Simulation summary

crystal, case, theory, remark, BE(W 4f7/2) relative to the Fermi edge with single-line experimental calibration [eV], W 4f7/2 core-level shift with respect to the substrate line [eV]
clean (110) surface of tungsten, "surface W atom (bonded to 10 W, and to O of the adsorbate; level with the adsorbate-free surface's top heavy atom; one of 2 alike) beside reacted CO2 (split into CO (on W) and O (on W)), 0.88 nm⁻² coverage", PBEsol ΔSCF on r²SCAN+rVV10 geometries, "its lab check passed, but had no case like this; other products may be lower", 31.31, -0.08